Simulation summary

Calculations on YHfZr (space group P3m1, no. 156) with hybrid DFT (HSE06) yield a density of states within about 0.2 eV of the Fermi level of 1.229 states/eV per atom and a mean Fermi velocity of 2.897 10⁵ m/s.
Calculations on Ca2Mn3As2O2 (space group I-4m2, no. 119) with DFT (r2SCAN) yield a density of states within about 0.2 eV of the Fermi level of 0.272 states/eV per atom, a spin polarisation near the Fermi level of -19.67 % and a largest spin moment on one atom of 3.903 μB.
Calculations on MoV2S6 (space group R-3, no. 148) with vdW-DF-cx yield a density of states within about 0.2 eV of the Fermi level of 0.561 states/eV per atom.
With hybrid DFT (HSE06), we obtain for Ti2MoNi (space group P4/mmm, no. 123) a density of states within about 0.2 eV of the Fermi level of 0.631 states/eV per atom.
Calculations on HfTa2NbC4 (space group Pmm2, no. 25) (using the HfTa2VC4 cell parameters) with DFT (PBEsol) yield a density of states within about 0.2 eV of the Fermi level of 0.315 states/eV per atom.
Calculations on ZnSi3 (space group P-6m2) with SCAN yield a density of states within about 0.2 eV of the Fermi level of 0.358 states/eV per atom and a mean Fermi velocity of 12.11 10⁵ m/s.
With DFT (PBEsol), we obtain for MnIrTe (space group F-43m, no. 216) a density of states within about 0.2 eV of the Fermi level of 0.430 states/eV per atom, a mean Fermi velocity of 4.641 10⁵ m/s, a spin polarisation near the Fermi level of 95.11 %, a shear modulus (Hill average) of 29.79 GPa, a Young's modulus (Hill average) of 83.63 GPa and an elastic constant C11 of 177.8 GPa.
Calculations on ordered Hf0.5Ti0.5Se2 (space group P2/m, no. 10) (biaxial ε∥ = -1%, (100) plane) with DFT (r2SCAN) yield a density of states within about 0.2 eV of the Fermi level of 0.101 states/eV per atom.
Calculations on FeRhCoSi (space group F-43m, no. 216) ([001] axis strained uniaxially by +1%) with rev-vdW-DF2 yield a density of states within about 0.2 eV of the Fermi level of 1.424 states/eV per atom, a mean Fermi velocity of 1.953 10⁵ m/s, a spin polarisation near the Fermi level of -70.24 %, a largest spin moment on one atom of 2.778 μB, an energy relative to the unstrained cell of -0.865 meV/atom and a uniaxial stress, positive in tension of -1.843 GPa.
Calculations on Ba2SrMg (space group F-43m, no. 216) with rev-vdW-DF2 (remark: doubtful) yield a density of states within about 0.2 eV of the Fermi level of 1.172 states/eV per atom and a mean Fermi velocity of 2.539 10⁵ m/s.
Calculations on TiMoSb (space group I4mm) with DFT (r2SCAN) yield a density of states within about 0.2 eV of the Fermi level of 0.895 states/eV per atom, a mean Fermi velocity of 3.786 10⁵ m/s, a Drude plasma energy (mean over directions) of 5.036 eV, a Drude plasma energy (in the basal plane) of 4.438 eV, a Drude plasma energy (along c) of 6.057 eV and a resistivity times mean free path, ρλ (mean over directions) of 9.421 10⁻¹⁶ Ω m².
Calculations on WPtAu (space group I4mm, no. 107) (using the WPtNi cell parameters) with DFT (r2SCAN) yield a density of states within about 0.2 eV of the Fermi level of 0.422 states/eV per atom, a mean Fermi velocity of 6.685 10⁵ m/s, a Drude plasma energy (mean over directions) of 6.625 eV, a Drude plasma energy (in the basal plane) of 7.113 eV, a resistivity times mean free path, ρλ (mean over directions) of 8.792 10⁻¹⁶ Ω m² and a resistivity times mean free path, ρλ (in the basal plane) of 7.726 10⁻¹⁶ Ω m².